Computed values

When monoclinic Li2Ba2SrCaSi2N6 in Cc is calculated with r²SCAN, the energy above competing phases is 23 meV/atom.
We ran HSE on monoclinic Sr4GeSi3O8(OH)8 in C2 and found that its least vertical distance from the electrons' band to the next, near its edge, in HSE06, up to 5 eV is 1.69 eV.
When rhombohedral CsNdTe2 in R-3m is calculated with r²SCAN+rVV10, the bulk modulus is 29 GPa.
When tetragonal Mg2CdZn2S5 in I-4m2 is calculated with the study of doping limits (r²SCAN, against HSE06's band edges), the n-type doping limit below the conduction-band bottom is -0.06 eV and the p-type doping limit above the valence-band top is 0.16 eV.
We ran r²SCAN on a (111)-oriented surface of cubic W3Ru2SiC in Fd-3m (slab: large) and found that its adsorption energy of N by r2SCAN is -1.85 eV, its adsorption energy of O by r2SCAN is -1.47 eV and its adsorption energy of N less that of O by r2SCAN is -0.38 eV.
When tetragonal ThNiIrGa2 in P4/nmm is calculated with r²SCAN, the bulk modulus is 147 GPa.
We ran r²SCAN+rVV10 on tetragonal Tl2CdTe4 in I-4 and found that its formation energy is -0.2 eV/atom.
We ran HSE on orthorhombic YPS (Y2Si2O7) in Pnma and found that its calculated least direct gap is 7.04 eV, its calculated band gap with spin-orbit coupling is 7.04 eV, its density is 4.09 g/cm³ and its energy above competing phases is 11 meV/atom. In the lab, Y2Si2O7 (β, C2/m) shows a density of 4.02 g/cm³ (theoretical (X-ray) density).
When triclinic As6S5 in P1 is calculated with r²SCAN, the electronic permittivity by r2SCAN is 6.10.
When orthorhombic V2Mo2O11 in Pmmn is calculated with HSE, the calculated band gap is 2.8 eV.
When tetragonal Li3NdOTeSe in P4/nmm is calculated with r²SCAN+rVV10, the formation energy is -2.0 eV/atom.
When tetragonal digallium trisulfide (Ga2S3) in I-4 is calculated with r²SCAN, the net magnetic moment is 0.0 μB/atom.
We ran r²SCAN on a (10-14)-oriented surface of rhombohedral MgZr2N in R-3m and found that its surface energy is 1.4 J/m2.
When Sc16W7O46 in C2/m is calculated with r²SCAN+U, the density is 5.62 g/cm³ and the energy above competing phases is 46 meV/atom.
When Ge3Si5B20 in P1 is calculated with r²SCAN, the formation energy is 0.0 eV/atom.
When orthorhombic B3AsO6 in P212121 is calculated with r²SCAN+rVV10, the shear modulus is 16 GPa and the Young's modulus is 37 GPa.